Computed values

Within r²SCAN, t-ZrO2 (at 10 GPa) is found to have a bulk modulus K of 242 GPa. When ZrO2 (ZrO2 type, 7-coordinated, P21/c) at ambient pressure is measured, the bulk modulus is 210 GPa.
Within PET-MAD-S 1.6 (machine-learned potential), TiTa2Si2C5 (P3m1) is found to have a bulk modulus K of 199 GPa.